DFT results

Compound & Space group & Theory & Result \\
\hline
As4Rh6Yb & P-6m2, No. 187 & DFT (r2SCAN) & magnetic moment on the ytterbium atom 0.14 μ_B \\
Ho3Rh9Sn3Si2 & P-62m & DFT (r2SCAN) & Fermi-level density of states g(E_F) in the presence of SOC 0.18 per eV per atom \\